First-principles data

With RPBE on r2SCAN geometries, we obtain for Bi-for-Ir substitution in amorphous Ir<sub>45</sub>Ta<sub>55</sub> (mean over sites) (remark: the same calculation in r2SCAN missed its lab check; a learned potential made the glass; only 1 site gave a value; sites were chosen for an easy hop of the host's atom) a vacancy-hop activation energy relative to Ir self-diffusion (migration barrier difference minus binding energy) of -0.81 eV. Calculations on Re on Ir's site in amorphous Ir45Ta55 (mean over sites) with PBEsol on r2SCAN geometries (remark: the same calculation in r2SCAN missed its lab check; a learned potential made the glass; only 2 sites gave a value; sites were chosen for an easy hop of the host's atom) yield a vacancy-hop activation energy relative to Ir self-diffusion (migration barrier difference minus binding energy) of 0.00 eV.